First-principles data

Q: What does rev-vdW-DF2 give for adsorbed HI on Mo(110) with preadsorbed (CH3)3CN at 2.9 per nm² (simulation cell of 1.75 nm² in the surface plane) (remark: this method missed its lab check on clean surfaces; an adsorbed state may be short-lived; the clean surface's cell may differ in width)?
A: The change in adsorption energy from the clean surface (positive if weaker) is 0.26 eV.

Task: estimate the r2SCAN+rVV10//rev-vdW-DF2 result for CH3CHI adsorbed on Ru(0001) precovered with 3.1 Me-amd per nm² (1.59 nm² cell, Me-amd: N,N'-dimethylacetamidinate) (remark: the same calculation in rev-vdW-DF2 missed its lab check on clean surfaces; the clean surface's cell may differ in width).
Answer: change in adsorption energy from the clean surface (positive if weaker) 0.66 eV

Task: estimate the rev-vdW-DF2 result for H2 on Co/Si-terminated CoSi(100) with 17.9 preadsorbed H atoms/nm² (simulation cell of 1.17 nm² in the surface plane) (remark: this method missed its lab check on clean surfaces; it binds differently on the clean surface).
Answer: change in adsorption energy from the clean surface (positive if weaker) 0.58 eV

Q: What does rev-vdW-DF2 give for SiH3CH3 adsorbed on Si-terminated tetragonal MoSi2(112) precovered with 19.4 Mo per nm² (1.24 nm² cell) (remark: this method missed its lab check on clean surfaces; an adsorbed state may be short-lived; it may split as it lands; it binds differently on the clean surface)?
A: The change in adsorption energy from the clean surface (positive if weaker) is -1.83 eV.